We ran r²SCAN+rVV10 on MgK2Cl4(101) surface in I4/mmm, tetragonal (terminated by a half-occupied layer of Cl, with K beneath) and found that its outward relaxation of surface Cl atoms relative to the slab center is 0.10 angstrom.

When the (100) surface of CeSn3 in Pm-3m (ending in half a plane of CeSn over 2 Sn) is calculated with r2SCAN, the outward relaxation of surface Ce atoms relative to the slab center is -0.39 angstrom and the outward relaxation of surface Sn atoms relative to the slab center is -0.25 angstrom.

We ran r2SCAN on IrCu2O5(100) surface in C2/c, monoclinic (O-terminated, with Cu beneath) and found that its outward relaxation of surface O atoms relative to the slab center is -0.13 angstrom.

We ran r2SCAN on Al2Li3(10-11) surface in R-3m, rhombohedral (Li-terminated, with Al beneath) and found that its outward relaxation of surface Li atoms relative to the slab center is 0.47 angstrom.